Simulation summary

Task: estimate the HSE06 + SOC result for holes in anhydrite (CaSO4) [Cmcm].
Answer: Seebeck coefficient at 300 K (doping 1e+18 per cm³) 712 μV/K, Seebeck coefficient at 300 K (doping 1e+19 per cm³) 513 μV/K, Seebeck coefficient at 300 K (doping 1e+20 per cm³) 318 μV/K and Seebeck coefficient at 300 K (doping 1e+21 per cm³) 147 μV/K

Q: What does r²SCAN give for CaCu4Al [Cmmm]?
A: The resistivity at 300 K is 8.4 μΩ cm.

Task: estimate the r²SCAN result for B2 PdIn (remark: without LO-TO splitting).
Answer: highest zone-center phonon frequency 139 cm⁻¹

Q: What does r²SCAN give for Mg2Cu [Fddd]?
A: The phonon energy below which half of the resistivity at 77 K lies is 15 meV.